{"compound": "rhombohedral BaSnF6 (10-10) grown on cubic LaAlO3 (100)", "method": "r2SCAN+rVV10", "interface separation energy [J/m^2]": 1.79, "shortest film–substrate distance [Å]": 1.82, "interface dipole Δ [eV]": 0.433}